[HSE06 hybrid DFT] half-Heusler ZrIrAs: calculated Eg (direct) = 1.06 eV
[r2SCAN+rVV10] Ag2CdSiTe4 in I-42m, #121: volume = 31 Å³/atom
[HSE06 hybrid DFT] AuAsS in Pca2_1, #29: calculated Eg (direct) = 1.07 eV
[r2SCAN meta-GGA] barium neodymium manganese oxide BaNd2Mn2O7 in I4/mmm, #139: shear modulus = 81 GPa, E-modulus = 208 GPa